First-principles data

At the r2SCAN+SOC level, NbNiTe5 [Cmcm] (remark: The undoped crystal's own electrons and holes change the coefficient by 10 μV/K or more up to 10²¹ per cm³ at 300 K, up to 10²¹ at 600 K and up to 10²¹ at 900 K, and the second set's often at heavier doping and lower temperature too. Those values, of which some even have their sign reversed, hang on the overlap, and on giving electrons and holes the same relaxation time. r2SCAN can close a real gap. HSE06 gives these bands no gap) shows a undoped Seebeck coefficient (300 K) of -1 μV/K, a undoped Seebeck coefficient (600 K) of -1 μV/K and a undoped Seebeck coefficient (900 K) of -3 μV/K.

According to HSE06+SOC, hexagonal GST124 [R-3m] has a undoped Seebeck coefficient (a, 600 K) of 37 μV/K and a undoped Seebeck coefficient (a, 900 K) of 22 μV/K.

According to r2SCAN+SOC, orthorhombic SrYCuTe2S [Cmcm] (remark: The undoped crystal's own electrons and holes change the coefficient by 10 μV/K or more up to 10¹⁸ per cm³ at 900 K, and the second set's often at heavier doping and lower temperature too. Those values hang on the gap, and on giving electrons and holes the same relaxation time. r2SCAN usually makes a gap too narrow. HSE06 gives these bands a gap of 1.04 eV) has a undoped Seebeck coefficient (a, 300 K) of 47 μV/K and a undoped Seebeck coefficient (b, 300 K) of 36 μV/K.

At the r2SCAN+SOC level, orthorhombic ZrAs2 (zirconium diarsenide) [Pnma] (remark: The undoped crystal's own electrons and holes change the coefficient by 10 μV/K or more up to 10²⁰ per cm³ at 300 K, up to 10²¹ at 600 K and up to 10²¹ at 900 K, and the second set's often at heavier doping and lower temperature too. Those values, of which some even have their sign reversed, hang on the overlap, and on giving electrons and holes the same relaxation time. r2SCAN can close a real gap. HSE06 gives these bands no gap) shows a undoped Seebeck coefficient (900 K) of -11 μV/K.

According to HSE06+SOC, triclinic MgNb4O10 [P1] has a undoped Seebeck coefficient (third, 600 K) of 64 μV/K.

At the HSE06+SOC level, orthorhombic FeAs2 (iron diarsenide) [Pnnm] shows a undoped Seebeck coefficient (a, 600 K) of 290 μV/K, a undoped Seebeck coefficient (a, 900 K) of 115 μV/K, a undoped Seebeck coefficient (b, 600 K) of 1008 μV/K, a undoped Seebeck coefficient (c, 600 K) of -132 μV/K and a undoped Seebeck coefficient (c, 900 K) of -114 μV/K.

At the r2SCAN+SOC level, Ga2Te2Se [Cc] shows a undoped Seebeck coefficient (best conducting, 600 K) of -791 μV/K and a undoped Seebeck coefficient (second, 600 K) of -386 μV/K.

At the HSE06+SOC level, monoclinic Y4C7 [P2_1/c] shows a undoped Seebeck coefficient (600 K) of 36 μV/K and a undoped Seebeck coefficient (900 K) of -27 μV/K.

According to r2SCAN+SOC, monoclinic LaY2In3Te6 [C2/m] (remark: The undoped crystal's own electrons and holes change the coefficient by 10 μV/K or more up to 10¹⁸ per cm³ at 300 K, up to 10¹⁹ at 600 K and up to 10¹⁹ at 900 K, and the second set's often at heavier doping and lower temperature too. Those values hang on the gap, and on giving electrons and holes the same relaxation time. r2SCAN usually makes a gap too narrow. HSE06 gives these bands a gap of 0.28 eV) has a undoped Seebeck coefficient (best conducting, 300 K) of 6 μV/K, a undoped Seebeck coefficient (best conducting, 600 K) of -10 μV/K, a undoped Seebeck coefficient (best conducting, 900 K) of -7 μV/K and a undoped Seebeck coefficient (second, 900 K) of -2 μV/K.

According to r2SCAN+SOC, tetragonal Sr3Ag2Sc2O5S2 [I4/mmm] has a undoped Seebeck coefficient (900 K) of -450 μV/K.

At the HSE06+SOC level, SnI2 [C2/m] shows a undoped Seebeck coefficient (900 K) of -417 μV/K.

At the HSE06+SOC level, orthorhombic Ba3AlSb3 [Cmce] shows a undoped Seebeck coefficient (b, 600 K) of 64 μV/K, a undoped Seebeck coefficient (b, 900 K) of 47 μV/K and a undoped Seebeck coefficient (c, 600 K) of -5 μV/K.

At the r2SCAN+SOC level, rhombohedral Zn3InAlO6 [R3m] shows a undoped Seebeck coefficient (900 K) of -855 μV/K.

At the r2SCAN+SOC level, hexagonal AlTe (aluminum monotelluride) [P6_3/mmc] (remark: The undoped crystal's own electrons and holes change the coefficient by 10 μV/K or more up to 10¹⁸ per cm³ at 900 K, and the second set's often at heavier doping and lower temperature too. Those values hang on the gap, and on giving electrons and holes the same relaxation time. r2SCAN usually makes a gap too narrow. HSE06 gives these bands a gap of 1.38 eV) shows a undoped Seebeck coefficient (600 K) of -28 μV/K and a undoped Seebeck coefficient (900 K) of -41 μV/K.

According to r2SCAN+SOC, trigonal Bi4SnTe7 [P-3m1] (remark: The undoped crystal's own electrons and holes change the coefficient by 10 μV/K or more up to 10¹⁹ per cm³ at 300 K, up to 10²⁰ at 600 K and up to 10²⁰ at 900 K, and the second set's often at heavier doping and lower temperature too. Those values, of which some even have their sign reversed, hang on the gap, and on giving electrons and holes the same relaxation time. r2SCAN usually makes a gap too narrow. HSE06 gives these bands a gap of 0.06 eV) has a undoped Seebeck coefficient (600 K) of 12 μV/K and a undoped Seebeck coefficient (900 K) of -24 μV/K.

According to HSE06+SOC, ReP3 [Pnma] has a undoped Seebeck coefficient (a, 300 K) of -79 μV/K, a undoped Seebeck coefficient (a, 600 K) of -52 μV/K, a undoped Seebeck coefficient (a, 900 K) of -37 μV/K, a undoped Seebeck coefficient (b, 300 K) of 320 μV/K, a undoped Seebeck coefficient (b, 600 K) of -31 μV/K and a undoped Seebeck coefficient (b, 900 K) of -117 μV/K.